According to PET-OMat-S (machine-learned potential), a Cd_Ca center (16-fold site) in monoclinic Zn8PdCa3 in No. 12 (substituted fraction x = 1/9) has a substitution energy of 0.55 eV.
At the PBEsol level, a S_O center (next to 2 Nb) in tetragonal potassium metaniobate (substituted fraction x = 1/24) shows a substitution energy of 4.09 eV.
According to PET-OMat-S (machine-learned potential), a Zn_Ga center (site 1 of 7) in monoclinic Ga7P2Sb5 in No. 8 (substituted fraction x = 1/21) has a substitution energy of 0.41 eV.
At the r2SCAN level, a Bi_Sb center in trigonal Pd6SiSb2 in No. 157 (substituted fraction x = 1/12) shows a substitution energy of 0.53 eV.
According to AM05, an Au_Co center in hexagonal Al9Co2Sr in No. 191 (substituted fraction x = 1/4) (remark: doubtful: it includes the strain energy of another functional's geometry) has a substitution energy of 1.88 eV.
At the SOGGA level, a Li_Zn center (next to 4 Co and 8 Zn) in tetragonal Zn2CoMn in No. 99 (substituted fraction x = 1/16) (remark: doubtful: it includes the strain energy of another functional's geometry) shows a substitution energy of 0.43 eV.
At the HSE06 level, a Mg_W center in tetragonal CaWO4 (calcium wolframate) in No. 88 (substituted fraction x = 1/8) shows a substitution energy of 8.85 eV.
At the PET-OMat-S (machine-learned potential) level, an Al_Ga center (7-fold site) in monoclinic Ga2Ba4O in No. 11 (substituted fraction x = 1/8) shows a substitution energy of 0.46 eV.
At the rev-vdW-DF2 level, a Sr_Cd center in tetragonal CdAs2 (cadmium diarsenide) in No. 98 (substituted fraction x = 1/16) (remark: doubtful: it includes the strain energy of another functional's geometry) shows a substitution energy of -1.61 eV.
According to r2SCAN, a Zn_In center in rhombohedral InCaB2O6 in No. 148 (substituted fraction x = 1/4) has a substitution energy of 2.91 eV.
According to BEEF-vdW, In substituting for Zn in HfPd9Zn2 in P4/mmm (1 in 4) has a substitution energy of -0.51 eV.
At the r2SCAN level, Sb substituting for V in Y2VO5 in C2/c (1 in 4) shows a substitution energy of 3.87 eV.
At the PET-OMAD-S (machine-learned potential) level, an As_Si center in orthorhombic Ba3Ge2Si2 in No. 71 (substituted fraction x = 1/10) shows a substitution energy of -0.52 eV.
At the r2SCAN+rVV10 level, an Ir_Co center in cubic AlCoBe4 in No. 216 (substituted fraction x = 1/8) shows a substitution energy of -1.56 eV.
At the LDA level, Si substituting for Ti in δ′-Ti2N in I41/amd (1 in 20) (remark: doubtful: it includes the strain energy of another functional's geometry) shows a substitution energy of 2.87 eV.
According to r2SCAN, a Br_I center in trigonal VZrI6 in No. 162 (substituted fraction x = 1/18) (remark: not the ground state; doubtful: it includes the strain energy of another functional's geometry) has a substitution energy of -0.56 eV.